Simulation summary

r2SCAN+rVV10 predicts that Mg2CdSb2 (P3m1) has a mean atomic volume of 26 Å³/atom.